ordered Si₀.₅Ge₂.₅N₄ [Pm], strained +5.4% in shear between [001] and [010] / GGA-PBEsol (remark: doubtful: two programs disagree under PBEsol) / directionally averaged hole effective mass (harmonic mean): 8.636 m₀
Sr₂Ba₂Se₃Te [I4/mmm], external pressure of 6 GPa / GGA-PBEsol (remark: doubtful) / directionally averaged hole effective mass (harmonic mean): 0.327 m₀
MgCrF5 [C2/c], on the lattice of MnCrF5 / r²SCAN / directionally averaged hole effective mass (harmonic mean): 4.794 m₀ / largest on-site spin moment: 2.855 μ_B
Ruddlesden-Popper TiSr₂O₄, ε_biax = +1.5% in the (001) plane / mBJ / directionally averaged hole effective mass (harmonic mean): 1.849 m₀
C₁₀H₆Ga₂F₄N₄ [C2/m], +3% [001] uniaxial strain, lateral dimensions fixed / r²SCAN+rVV10 (remark: doubtful) / directionally averaged hole effective mass (harmonic mean): 3.078 m₀
C6F4I2 [P21/c] / rVV10 / directionally averaged hole effective mass (harmonic mean): 1.630 m₀
α-cristobalite SiO₂ [P4₁2₁2] / rMS-RPBEl / directionally averaged hole effective mass (harmonic mean): 1.664 m₀
C₁₈H₁₄N₂S₄ [P2₁/c], ε_biax = -1% in the (100) plane / HSE06+D3(BJ) (remark: doubtful) / directionally averaged hole effective mass (harmonic mean): 3.921 m₀
HfYNO₂ [I2₁2₁2₁], external pressure of 5 GPa / GGA-PBEsol / directionally averaged hole effective mass (harmonic mean): 0.994 m₀
InAlS2Se [Cmc21], +1.5% biaxial strain in the (010) plane / rev-vdW-DF2 / directionally averaged hole effective mass (harmonic mean): 0.790 m₀ / strain energy E_s: 3.605 meV/atom / average in-plane stress (σ_xx + σ_yy)/2 (tensile > 0): 1.664 GPa
CdPbS₂ [I4̄2d], using the PbZnS₂ cell parameters / GGA-PBEsol (remark: doubtful) / directionally averaged hole effective mass (harmonic mean): 1.488 m₀
Zn3SSeTe [Imm2], -1.5% uniaxial strain along [010] / r²SCAN / directionally averaged hole effective mass (harmonic mean): 0.292 m₀ / strain energy E_s: 1.440 meV/atom / uniaxial normal stress (compression negative): -1.252 GPa
C₂H₆Zn [P2₁/c] / r²SCAN+rVV10 (remark: doubtful) / directionally averaged hole effective mass (harmonic mean): 1.716 m₀
C₁₀H₈Cl₂F₂N₂Pt [P1̄], external pressure of 1.5 GPa / HISS (remark: doubtful) / directionally averaged hole effective mass (harmonic mean): 6.402 m₀
In₂YAgI₆ [R3] / r²SCAN-L (remark: doubtful) / directionally averaged hole effective mass (harmonic mean): 1.582 m₀
Sn₂Ca₄S₃O₅ [Pm], +1% biaxial strain in (001), no Poisson relaxation / GGA-PBEsol (remark: doubtful) / directionally averaged hole effective mass (harmonic mean): 0.780 m₀
1T-Gd₂CCl₂ / HSE06+D3(BJ) (remark: doubtful) / directionally averaged hole effective mass (harmonic mean): 1.029 m₀
Ge₂S₃H₂ [R3̄], ε_biax = -1.5% in the (0001) plane / rev-vdW-DF2 (remark: doubtful: two programs disagree under rev-vdW-DF2) / directionally averaged hole effective mass (harmonic mean): 6.061 m₀
IrTeBr [P3m1] / vdW-DF2 / directionally averaged hole effective mass (harmonic mean): 0.967 m₀ / G_VRH: 15.34 GPa / E_Hill: 39.30 GPa / elastic constant C11: 93.43 GPa / elastic constant C12: 29.32 GPa
C₅H₇N₁₁O₆ [P1̄], external pressure of 1 GPa / r²SCAN+D3(BJ) (remark: doubtful) / directionally averaged hole effective mass (harmonic mean): 8.065 m₀
C2H4N2S2 [P21/c] / r²SCAN+D3(BJ) (remark: doubtful) / directionally averaged hole effective mass (harmonic mean): 1.703 m₀
C₈H₇BrO₂ [P1̄], ε_biax = +1% in the (001) plane / rVV10 (remark: doubtful) / directionally averaged hole effective mass (harmonic mean): 3.086 m₀
SrBa₂P₂O₈ [R3̄m] / SOGGA / directionally averaged hole effective mass (harmonic mean): 2.213 m₀
CISb [Pmmn] / r²SCAN+D3(BJ) / directionally averaged hole effective mass (harmonic mean): 1.018 m₀